DFT results

Ni₃Se₂ (01-12) on a BaTe₃ (100) substrate
functional: r2SCAN+rVV10
remark: this method failed a lab check: work of separation
work of separation: 0.793 J/m²

SrTl (110) on a rhombohedral BaTiO₃ (11-20) substrate
functional: r2SCAN+rVV10
shortest distance across: 2.46 Å
interface dipole: -0.424 eV

As (01-12)/1L-α-In₂Se₃ (octahedral In down)
functional: r2SCAN+rVV10
unrelaxed work of separation: 0.356 J/m²
spacing: 3.29 Å
work function of the contact: 4.62 eV
change of vacuum level on adding the sheet: -0.757 eV

SrTiO₃ (100) on a ZnSnP₂ (100) substrate, fit 2
functional: r2SCAN+rVV10
work of separation: 0.402 J/m²
shortest distance across: 1.66 Å
interface dipole: -2.86 eV

AlInP₂ (112) [zincblende (110)] on a Cu₃TaSe₄ (110) substrate
functional: r2SCAN+rVV10
work of separation: 0.902 J/m²
shortest distance across: 2.19 Å
interface dipole: 0.453 eV

Fm-3m TbTe(100) on I-42d AgGaSe2(101)
functional: r2SCAN+rVV10
remark: this method failed a lab check: work of separation
work of separation: 1.02 J/m²

I4/mmm Gd2BiO2(101) on P-3m1 HfS2(0001)
functional: r2SCAN+rVV10
remark: this method failed a lab check: work of separation
work of separation: 0.743 J/m²

K₂HgO₂ (101) on a TiO₂ (100) (P4₂/mnm) substrate
functional: r2SCAN+rVV10 with HSE06 band edges
valence offset (film less substrate): 2.28 eV
conduction offset (film less substrate): 2.19 eV